Computed values

Crystal & Symmetry & System & Theory & Remark & Result \\
\hline
amorphous gallium zinc oxide with an atomic Ga:Zn ratio of 5:1 & - & O atom (bonded to 3 Ga; 2.98 Å from the defect) at interstitial H (charge -1; as H on metal; nearest metals Ga at 1.6 Å, Ga at 2.6 Å, Ga at 2.7 Å, Ga at 2.8 Å and Zn at 2.9 Å) & HSE06 on r2SCAN geometries & such values missed their lab check; a learned potential made the glass; usually not the lowest form at this charge & quadrupole coupling C_Q of ¹⁷O 5.90 MHz \\
HfN & Fm-3m & free-standing 0.39 nm thick (111) film, 3 atomic layers, both faces Hf-terminated, 300 K, current along [1-21] & RPBE on rescaled r2SCAN geometries & not checked against measurements & ballistic conductance per width 5.47 G₀/nm; ballistic conductance per cross-sectional area 1.07 ×10¹⁵ S/m²; ratio to the bulk's ballistic conductance per area 0.948; ratio to the bulk's conductivity (at the same constant relaxation time) 0.475; share of the ballistic conductance in the majority spin channel 25 % \\
HfZrO4 & Pc & Ti on Hf's site next to interstitial H, polar orthorhombic phase, Hf and Zr in alternate (001) planes, charge +1, atom: O with 1 H at 0.97 Å, 1 Ti at 2.12 Å, 1 Hf at 2.29 Å and 1 Zr at 2.39 Å, 1.0 Å from the defect & DFT (r2SCAN) & - & Bader charge of O (ground state) -1.33 e; change in the Bader charge of O (from the perfect crystal) -0.01 e \\
wurtzite GaN & P63mc & Fe on Ga's site next to In on Ga's site, net spin 5 μB at charge 0 and 4 μB at charge -1, in a metastable form at charge -1 & HISS + one-dimensional multiphonon theory with HSE06 coupling & such values missed their lab check badly, and real capture can be far faster & direct multiphonon capture cross-section at 300 K (electron capture at charge 0) 1.2e-18 cm² \\